DFT results

We ran DFT-PBEsol on SrCaTi₂O₆ (Fm3̄m) (remark: doubtful) and found that its mh* (harmonic average over directions) is 1.124 m_0. When tin dioxide (SnO₂) (P6₃mc) is calculated with PBE+D3(BJ), the mh* (harmonic average over directions) is 1.570 m_0. We ran PBE+D3 on Ga₂Al₂Sb₃As (Pm) (remark: doubtful: the gap is so narrow that the bands may be inverted) and found that its mh* (harmonic average over directions) is 0.070 m_0. We ran mBJ on CdZn₂S₂Se (P3m1) (under biaxial strain of -1.2% in the (0001) plane) and found that its mh* (harmonic average over directions) is 0.556 m_0. We ran mBJ on Ca₄SnPbO₈ (P2/m) (under biaxial strain of -3% in the (100) plane) (remark: doubtful) and found that its mh* (harmonic average over directions) is 2.463 m_0. When ZrNBr (Pmmn) is calculated with vdW-DF2, the mh* (harmonic average over directions) is 0.771 m_0. When Ba3In2O5F2 (I4/mmm) is calculated with DFT (LDA), the mh* (harmonic average over directions) is 0.782 m_0. We ran RPBE on Ga₅AlN₆ (Cm) (under biaxial strain of +3% in the (100) plane) and found that its mh* (harmonic average over directions) is 0.394 m_0, its strain energy Es is 21.80 meV/atom and its average of the two in-plane principal stresses (tension taken as positive) is 9.346 GPa. When ordered Sn₀.₅Si₀.₅O₂ (P4̄2₁m) (lattice fixed to that of SnGeO₄) is calculated with optB88-vdW, the mh* (harmonic average over directions) is 1.753 m_0. We ran PBE+D3(BJ) on W2Se3S (Cm) (-1.5% biaxial strain in the (100) plane) and found that its mh* (harmonic average over directions) is 0.878 m_0, its strain energy Es is 6.980 meV/atom and its average of the two in-plane principal stresses (tension taken as positive) is -3.881 GPa. When Ba2LaSbO6 (R-3) (-1% biaxial strain in the (0001) plane) is calculated with DFT-PBE, the mh* (harmonic average over directions) is 8.035 m_0, the strain energy Es is 1.966 meV/atom and the average of the two in-plane principal stresses (tension taken as positive) is -1.909 GPa. When Ge5SiN8 (I-4) (+2.4% biaxial strain in the (001) plane) is calculated with DFT-PBEsol (remark: doubtful), the mh* (harmonic average over directions) is 1.473 m_0.